Formula  Space group  Functional  Remark  ω_max(Γ) [cm^-1]
BaTeCl6  C2  WC  doubtful; without LO-TO splitting  303
CSe2 (carbon diselenide)  Pnma  HSE06+D3  without LO-TO splitting  1332